Calculated properties

HISS gives a neutral Pt vacancy (site 2 of 3) in Pt5AgZn6 [Cmmm] (36-atom cell) a density of states within about 0.4 eV of the Fermi energy of 0.180 states/eV per atom.
PET-OMat-S+D3(BJ) (machine-learned potential) gives WMo4S10 [No. 8] (remark: without LO-TO splitting) a highest Γ-point phonon frequency of 450 cm⁻¹.